| Formula | Symmetry | Case | Method | Remark | Result |
|---|---|---|---|---|---|
| CaSnNb2O8 | I-4m2 | - | GGA-PBEsol | - | average volume per atom 13.6 Å3/atom |
| C6H22Br4N2Sn | P-1 | at 2 GPa | EV93 | - | hole eff. mass (directional harmonic avg.) 2.603 mₑ |
| Zr2Pb | I4/mcm | - | DFT-LDA | doubtful: it includes the strain energy of another functional's geometry | ΔE_f -0.22 eV atom⁻¹ |
| MgCuP | P4/nmm | - | PET-OMat-S (machine-learned potential) | - | ΔE_f -0.43 eV atom⁻¹ |
| Rb2SrSn2S4 | C2/m | +1% biaxial strain in the (001) plane | GGA-PBEsol | doubtful | hole eff. mass (directional harmonic avg.) 0.528 mₑ |
| C10H4Cl2N2S | P-1 | at 3 GPa | r2SCAN+D3(BJ) | doubtful | electron effective mass m* 1.64 mₑ |
| Zr2PdSi2 | Immm | at 4.5 GPa | v2-sregTM | - | electronic DOS in a window of about ±0.2 eV centered on the Fermi energy 0.598 states/eV per atom |
| CoCu2 | P-3m1 | +3% biaxial strain in the (0001) plane | r²SCAN | - | electronic DOS in a window of about ±0.2 eV centered on the Fermi energy 0.605 states/eV per atom; average Fermi velocity 4.847 10⁵ m/s; spin polarisation near the Fermi level -54.98 %; max. atomic spin moment m_s 1.983 μB |